DFT results

compound & space group & case & theory & calculated smallest direct gap [eV] \\
\hline
AlGa3P2Sb2 & C2, monoclinic & (100)-plane biaxial strain: -3%, cell clamped out of plane & DFT-HSE06 & 1.892 \\